At the r²SCAN+rVV10 level, a rearranged NH2- and NH-terminated amorphous Si3N4 surface in which 3.4 NH2 groups per nm² have been replaced by bromine (1.16 nm² cell) (remark: a rebuilt layer, which a real surface needn't reach; one patch of a glass that a learned potential made) shows a mean Bader charge (added Br bonded to 1 Si) of -0.73 e and a mean Br-Si bond length (added Br bonded to 1 Si) of 2.254 Å. According to r²SCAN+rVV10, hydroxylated monoclinic HfO2(-111) with 2.3 terminal and 2.3 bridging OH per nm², after adsorption of 6.1 HCl per nm² (1.31 nm² cell) has a mean Bader charge (added Cl bonded to 1 Hf) of -0.70 e and a mean Cl-Hf bond length (added Cl bonded to 1 Hf) of 2.564 Å. At the r²SCAN+rVV10 level, a rearranged model of F-containing a-SiO2 with O replaced at an areal density of 1.4 nm⁻² by 2 F per O (1.45 nm² cell) (remark: one patch of a glass that a learned potential made) shows a mean Bader charge (added F bonded to 1 Si) of -0.86 e and a mean F-Si bond length (added F bonded to 1 Si) of 1.571 Å. According to r²SCAN+rVV10, H-terminated Si(100)-(2×1), one H per dimer atom, with 0.8 HCl per nm² adsorbed (1.18 nm² cell) (remark: a rebuilt layer, which a real surface needn't reach) has a mean Bader charge (added H bonded to 1 Si) of -0.67 e and a mean H-Si bond length (added H bonded to 1 Si) of 1.493 Å.